Calculated properties

| crystal | space group | theory | net moment [μB/atom] |
|---|---|---|---|
| Y8Pd2Cu | C2/m | r²SCAN | 0.0 |